DFT results

When a 2D sheet of Bi<sub>2</sub>Sb<sub>2</sub>TeSe<sub>5</sub> is calculated with PW91 (remark: doubtful: it includes the strain energy of another functional's geometry), the mixing energy relative to isostructural BiSbTe<sub>3</sub> and BiSbSe<sub>3</sub> sheets is 27.42 meV per atom.
We ran PBE on the (110) surface of Mg2CdZnO4 [P4mm] (6.6 Å film) and found that its EA is 3.8 eV.
We ran PBEsol on a (10-10)-oriented surface of PtTe<sub>2</sub> (platinum ditelluride) [P-3m1] (d<sub>slab</sub> = 14.0 Å) and found that its average nearest-neighbor distance is 2.649 Å, its z<sub>max</sub> − z<sub>min</sub> of the slab's atomic positions is 12.54 Å and its minimum nearest-neighbour distance is 2.632 Å.
We ran PBEsol on Sc<sub>3</sub>InGa<sub>2</sub>N<sub>6</sub> [Cm] and found that its shear modulus (VRH average) is 112.1 GPa, its isotropic Young's modulus in the Voigt–Reuss–Hill (VRH) scheme is 284.7 GPa, its ω<sub>max</sub>(Γ) of the simulation cell is 656.5 1/cm, its Poisson's ratio (Voigt–Reuss–Hill average) is 0.270, its polycrystalline P-wave velocity is 7.669 km/s and its transverse elastic wave velocity in the polycrystal is 4.305 km/s.
We ran PBEsol on Hf2Ta3 [C2/m] and found that its DOS near E<sub>F</sub> (about ±0.2 eV) is 1.309 states/eV per atom.
When a Hf-for-Nb substitution (Hf<sub>Nb</sub>) in KNbCl<sub>6</sub> (potassium hexachloroniobate(V)) [P2<sub>1</sub>] (site fraction 1/4) is calculated with PBE+D3(BJ) (remark: doubtful), the total spin moment per cell is 0.498 μB and the maximum local spin moment is 0.064 μB.
When a Zr-for-Ti substitution (Zr<sub>Ti</sub>) in HfTiC<sub>2</sub> [R-3m] (site fraction 1/7) is calculated with PBE, the DOS near E<sub>F</sub> (about ±0.4 eV) is 0.162 states/eV per atom.
We ran PBE on a W-for-Ta substitution (W<sub>Ta</sub>) in Li<sub>5</sub>TaO<sub>5</sub> [C2/m] (site fraction 1/6) and found that its calculated widest band gap in the vicinity of the Fermi level is 3.037 eV and its calculated gap between the highest occupied and lowest unoccupied levels is 0.107 eV.